{"compound": "LiAsSe2", "space_group": "Cc", "system": "As on Se's site, site 4a at 0.26 0.29 0.28", "method": "HSE06 hybrid DFT", "(3+/1+) defect level above the top of the valence band [eV]": 0.11, "(3+/1+) defect level below the bottom of the conduction band [eV]": 1.18, "(1+/1-) defect level above the top of the valence band [eV]": 0.28, "(1+/1-) defect level below the bottom of the conduction band [eV]": 1.00}
{"compound": "HfSe3 (hafnium triselenide)", "space_group": "P2_1/m", "system": "(10-1) face, Se-terminated, with 2 Se beneath", "method": "r2SCAN+rVV10", "mean tensile surface stress (τ_11 + τ_22)/2 [N/m]": 0.2}
{"compound": "WFeB", "space_group": "Pnma", "system": "(100) surface, ending in B over Fe", "method": "r2SCAN meta-GGA", "work function [eV]": 5.03}
{"compound": "SrSnSi3O9", "space_group": "P-6c2", "system": "lithium replacing strontium", "method": "r2SCAN with HSE06 band edges", "remark": "further charges may be stable", "no. of unpaired electrons for defect charge 0": 1, "no. of unpaired electrons for defect charge -1": 0.00}